HfCl3 in P6_3/mcm | r2SCAN+rVV10 | mean Bader effective charge QB of Hf: 2.01 e | mean Bader effective charge QB of Cl: -0.67 e